* CoPd (P-3m1), (10-10) surface, 9.1 Å film: PET-OMat-S (machine-learned potential) surface energy 1.58 J m-2